the reaction MoO2Cl2* → MoOCl2* + O* on Mo(110) was studied in rev-vdW-DF2 (remark: the saddle has no imaginary mode on a rigid slab; it probably has a faster way to split; further bonds break past the saddle), where its breaking Mo-O bond distance at the TS equals 2.79 angstrom, its net Bader charge on the adsorbate in the activated complex equals -2.25 e and its zero-point energy contribution to the forward activation barrier equals -0.01 eV. Within rev-vdW-DF2, dissociation of adsorbed MoO2Cl2 into MoOCl2* and O* on Si-terminated Mo5Si3(110) (remark: the saddle has no imaginary mode on a rigid slab; the barrier may be too low, as DFT didn't follow the whole path; it probably has a faster way to split) is found to have a breaking Mo-O bond distance at the TS of 2.71 angstrom, a net Bader charge on the adsorbate in the activated complex of -2.54 e and a zero-point energy contribution to the forward activation barrier of -0.02 eV. Within rev-vdW-DF2, the elementary step MoOCl3* → MoCl3* + O* on Si-terminated MoSi2(10-11) (hexagonal phase) (remark: the surface itself rearranges) is found to have a breaking Mo-O bond distance at the TS of 2.72 angstrom, a ν‡ (magnitude of the imaginary frequency, fixed slab) of 82 cm^-1, a net Bader charge on the adsorbate in the activated complex of -2.46 e and a zero-point energy contribution to the forward activation barrier of -0.01 eV.